Computed values

CH4 adsorbed on GaN(0001) with OH on 3/4 of the top Ga atoms and H2O on the remaining 1/4, molecular adsorption, coverage 0.95 nm⁻²
functional: rev-vdW-DF2//r2SCAN+rVV10
remark: not checked against measurements; the slab has an unscreened polarization field; the surface is metastable, as it has a lower form
adsorption energy (negative if bound): -0.13 eV